Calculated properties

With r²SCAN+rVV10, we obtain for Rb₂CsSbSe₄ [No. 82] a valence-band separation Ev1 − Ev2 of 0.00 eV. Calculations on C₁₄H₂₆MgO₂₀S₂ [No. 2] with r²SCAN+rVV10 yield a valence-band separation Ev1 − Ev2 of 0.22 eV. Calculations on CsYCuCl5 [C2/c] with r²SCAN+rVV10 yield a valence-band separation Ev1 − Ev2 of 0.00 eV. Calculations on C₃₀H₂₄N₄ [No. 2] with r²SCAN+rVV10 yield a valence-band separation Ev1 − Ev2 of 0.73 eV.